First-principles data

crystal & space group & case & method & remark & result \\
\hline
gas-phase dissociative ionization e⁻ + Co(CO)2(NO)(py) → Co(CO)(NO)(py) + CO⁺ + 2 e⁻ & - & py: pyridine & ωB97M-V//ωB97X-D3(BJ) & not checked against measurements; spin-contaminated & minimum energy thermochemically required for the reaction at 0 K 15.23 eV \\
α-aluminum oxide & - & carbon-on-oxygen substitution, net magnetization 0 μB (q = +4), 1 μB (q = +3) & HISS & it has rearranged away from the named sites; the same atoms are lower as another defect; an unsure charge correction; such values missed their lab check & E$_{em}$ for electron capture at q = +4 (vertical, if radiative) 5.33 eV; vertical optical ionization energy, electron to the conduction band, initial charge state +3 9.25 eV; E$_{em}$ for hole capture at q = +3 (vertical, if radiative) 0.19 eV; vertical valence-band-to-defect transition energy, initial charge +4 4.12 eV \\
wurtzite-structure ZnS with 25% of its cation sites occupied by Mg & - & fully relaxed, one Zn$_{36}$Mg$_{12}$S$_{48}$ SQS, lowest unconstrained polarization switching pathway found for 48 f.u. & r2SCAN+rVV10 & - & volume per cation at the transition state 41.14 Å³; (c/a)_TS 1.630; theoretical VBM–CBM gap (at the transition state) 2.9 eV \\
3C-SiC & F-43m & Sn on C's site, charge +2, 2 unpaired electrons & PBEsol & rough, as its electronic state depends on the k-points & separation between the tin atom and each of its 4 nearest silicon atoms 2.34 angstrom; harmonic tin–silicon stretch constant for the 4 closest silicon atoms 13.2 eV/Å² \\
cyclic CH$_{2}$CH$_{2}$CH$_{2}$CH$_{2}$CH$_{2}$ adsorbed on the Si-terminated HfSi(210) surface (lattice parameters b < c < a) & - & - & rev-vdW-DF2 & this method missed its lab check & adsorption energy, with more negative values meaning stronger binding -0.59 eV; formation energy relative to CH$_{4}$(g) and H$_{2}$(g) 2.86 eV \\
Ni$_{3}$Si (trinickel silicide) & Pm$\bar{3}$m & solute Cr atoms, rich limits from the elemental reference phases or the onset of spontaneous vacancy formation, neglecting secondary compound phases & r²SCAN & not checked against measurements & Ni-rich equilibrium activation enthalpy of interstitial diffusion, with its most stable site as the zero of energy 4.90 eV; Si-rich equilibrium activation enthalpy of interstitial diffusion, with its most stable site as the zero of energy 5.17 eV \\
RuTi & Pm$\bar{3}$m & silicon-on-ruthenium substitution, rich limits from the elemental reference phases or the onset of spontaneous vacancy formation, neglecting secondary compound phases & r²SCAN & not checked against measurements & Si impurity formation energy in the Ru-rich limit, referenced to bulk Si 1.07 eV; Si impurity formation energy in the Ti-rich limit, referenced to bulk Si -0.63 eV \\
AlN(10$\bar{1}$0) fully covered with Al–OH and N–H groups (one adsorbate per top-layer Al or N) & - & band of the symmetric Si-C stretch of CH3 bonded to Si (one mode per cell) at the reacting site after the step O-H* + SiMe3(NMe2) → O-SiMe3* + HNMe2, simulation cell of 0.9 nm² & rev-vdW-DF2 & not checked against measurements; the product may have lower forms & IR intensity per cell with the field normal to the surface 0.2 km/mol \\